Computed values

At the SevenNet-0 (machine-learned potential) level, CsTlTe (cesium thallium telluride) (P3m1) (remark: doubtful: it relaxed to a cell whose proportions differ from the given one's by over 8%) shows a volume of 46.0 Å³ per atom.
According to GGA-PBEsol, KRbCaZn2Se4 (Cm) (remark: without LO-TO splitting) has a maximum zone-center phonon frequency (no LO-TO splitting) of 247 cm^-1.